DFT results

We ran HSE06 hybrid DFT on the (11-20) face of CoPdNi$_{2}$ (P-6m2) (6.4 Å thick film) (remark: doubtful: the run may have ended in a false, metastable or unconverged electronic or spin state) and found that its mean density of states in a window of roughly ±0.2 eV centred on E$_{F}$ is 0.245 states/eV per atom, its spin polarization P close to the Fermi level is 17.97 % and its highest spin magnetic moment among all atomic sites is 2.149 μB. We ran rMS-RPBEl on the (11-20) face of BaPtAl$_{2}$ (R3m) (4.4 Å thick film) and found that its mean density of states in a window of roughly ±0.2 eV centred on E$_{F}$ is 0.809 states/eV per atom. When the (111) face of RhIn$_{2}$ (Fm-3m) (7.2 Å thick film) is calculated with WC+SOC, the mean density of states in a window of roughly ±0.2 eV centred on E$_{F}$ is 0.639 states/eV per atom. When La$_{5}$Cu$_{4}$Zn (P4/mmm) is calculated with GAM, the mean density of states in a window of roughly ±0.2 eV centred on E$_{F}$ is 1.150 states/eV per atom. We ran SG4 on a (110) surface slab of Y$_{2}$ZnIn (~10 Å thick, outermost In replaced by Pb) and found that its mean density of states in a window of roughly ±0.2 eV centred on E$_{F}$ is 0.637 states/eV per atom. We ran HSE06 hybrid DFT on the (100) face of BaAgCuSb$_{2}$ (P4/nmm) (7.1 Å thick film) and found that its mean density of states in a window of roughly ±0.2 eV centred on E$_{F}$ is 0.363 states/eV per atom. We ran WC on Y2C electride (R-3m) (remark: doubtful: the average over energy may be far from the value at the Fermi level itself, and can even change the other way) and found that its mean density of states in a window of roughly ±0.2 eV centred on E$_{F}$ is 0.938 states/eV per atom. When the (010) face of Si$_{3}$CSn$_{2}$ (Cm) (5.8 Å thick film) is calculated with optB88-vdW, the mean density of states in a window of roughly ±0.2 eV centred on E$_{F}$ is 0.386 states/eV per atom. When the (110) surface of alpha-ZrSi (Pnma) (9.9 Å film) is calculated with GGA-PBEsol, the mean density of states in a window of roughly ±0.2 eV centred on E$_{F}$ is 0.448 states/eV per atom. We ran MVS on a (001) surface slab of Fe$_{3}$Pt$_{2}$ (film thickness ~9 Å, {100}-oriented with respect to the parent cubic axes, Mn in place of the outermost Fe) and found that its mean density of states in a window of roughly ±0.2 eV centred on E$_{F}$ is 0.666 states/eV per atom, its spin polarization P close to the Fermi level is -52.29 % and its highest spin magnetic moment among all atomic sites is 4.096 μB. We ran HSE06 hybrid DFT on the (010) face of PtSbSe (Pmn2$_{1}$) (5.2 Å thick film) (remark: doubtful) and found that its mean density of states in a window of roughly ±0.2 eV centred on E$_{F}$ is 0.332 states/eV per atom. We ran r2SCAN meta-GGA on the (100) surface of RuNiGeSi (P21) (13.9 Å film) and found that its mean density of states in a window of roughly ±0.2 eV centred on E$_{F}$ is 0.422 states/eV per atom. We ran HSE12s on the (10-10) face of Zr$_{2}$Ga (P6$_{3}$/mmc) (12.5 Å thick film) and found that its mean density of states in a window of roughly ±0.2 eV centred on E$_{F}$ is 1.028 states/eV per atom. We ran rev-vdW-DF2 on the (001) surface of FeB-type HfSi (Pnma) (5.2 Å film) and found that its mean density of states in a window of roughly ±0.2 eV centred on E$_{F}$ is 0.920 states/eV per atom. When the (11-20) surface of LaPtAs (P-6m2) (4.3 Å film) is calculated with N12, the mean density of states in a window of roughly ±0.2 eV centred on E$_{F}$ is 0.561 states/eV per atom. When Mg$_{3}$Pd (P6$_{3}$/mmc) is calculated with HSE06 hybrid DFT, the mean density of states in a window of roughly ±0.2 eV centred on E$_{F}$ is 0.388 states/eV per atom. When the (100) face of Mg$_{2}$Ga$_{2}$Al$_{3}$ (C2/m) (9.5 Å thick film) is calculated with HSE06 hybrid DFT, the mean density of states in a window of roughly ±0.2 eV centred on E$_{F}$ is 0.209 states/eV per atom. We ran r2SCAN meta-GGA on the (110) surface of Sc3ZnAl2 (P4/mmm) (9.3 Å film) and found that its mean density of states in a window of roughly ±0.2 eV centred on E$_{F}$ is 0.621 states/eV per atom. We ran HSE06 hybrid DFT on SrY$_{4}$In$_{5}$ (P4/mmm) and found that its mean density of states in a window of roughly ±0.2 eV centred on E$_{F}$ is 0.451 states/eV per atom. When the (110) surface of HfRuSb (F-43m) (8.8 Å film) is calculated with TM, the mean density of states in a window of roughly ±0.2 eV centred on E$_{F}$ is 1.023 states/eV per atom. When HfZrMoZn (P4mm) is calculated with r2SCAN meta-GGA, the mean density of states in a window of roughly ±0.2 eV centred on E$_{F}$ is 0.858 states/eV per atom and the average v$_{F}$ is 3.830 10⁵ m/s. When the (10-10) face of Zr$_{3}$Au$_{3}$Cu$_{2}$ (P-62m) (17.8 Å thick film) is calculated with SOGGA, the mean density of states in a window of roughly ±0.2 eV centred on E$_{F}$ is 0.982 states/eV per atom. We ran PBEsol+SOC on ErAgSi (P-62m) and found that its mean density of states in a window of roughly ±0.2 eV centred on E$_{F}$ is 2.298 states/eV per atom, its highest spin magnetic moment among all atomic sites is 2.442 μB and its largest orbital moment magnitude on any atom is 3.744 μB. We ran GGA-PBEsol on the (110) face of Mn$_{2}$FeAs (F-43m) (8.0 Å thick film) (remark: doubtful) and found that its mean density of states in a window of roughly ±0.2 eV centred on E$_{F}$ is 0.829 states/eV per atom, its spin polarization P close to the Fermi level is 46.52 % and its highest spin magnetic moment among all atomic sites is 3.050 μB. We ran GGA-PBEsol on the (10-11) face of Ag$_{2}$Cu$_{5}$ (R-3m) (11.5 Å thick film) and found that its mean density of states in a window of roughly ±0.2 eV centred on E$_{F}$ is 0.311 states/eV per atom. When a sheet of HfTaTi2Se8 (C2/m) (1 layer) is calculated with rev-vdW-DF2, the mean density of states in a window of roughly ±0.2 eV centred on E$_{F}$ is 0.426 states/eV per atom. When the (110) surface of AuCu2Zn (Pmm2) (10.8 Å film) is calculated with HSE12s, the mean density of states in a window of roughly ±0.2 eV centred on E$_{F}$ is 0.279 states/eV per atom. We ran HSE06 hybrid DFT on the (11-20) surface of LaPd2Ga (R-3m) (8.8 Å film) and found that its mean density of states in a window of roughly ±0.2 eV centred on E$_{F}$ is 0.563 states/eV per atom. When a (110) surface slab of Zr$_{2}$NbIn (~12 Å thick, outermost In replaced by Al) is calculated with rev-vdW-DF2, the mean density of states in a window of roughly ±0.2 eV centred on E$_{F}$ is 1.152 states/eV per atom. We ran vdW-DF2 on a (0001) film of FeCo4 (about 8 Å thick ({111} on the underlying cubic axes), with Pt for the outermost Co) and found that its mean density of states in a window of roughly ±0.2 eV centred on E$_{F}$ is 0.957 states/eV per atom, its spin polarization P close to the Fermi level is -43.59 % and its highest spin magnetic moment among all atomic sites is 2.589 μB. When a (110) film of TaAu2Cu (about 8 Å thick, with Pd for the outermost Au) is calculated with GGA-PBEsol (remark: doubtful), the mean density of states in a window of roughly ±0.2 eV centred on E$_{F}$ is 0.748 states/eV per atom. When the (010) face of Nb$_{4}$W$_{3}$ (Cm) (4.8 Å thick film) is calculated with GGA-PBEsol, the mean density of states in a window of roughly ±0.2 eV centred on E$_{F}$ is 1.075 states/eV per atom.